At the r²SCAN level, a neutral strontium vacancy in NaSr4B3N6 (Im-3m) (pure-element reservoirs, 28-atom supercell) shows a ΔEf of 6.9 eV.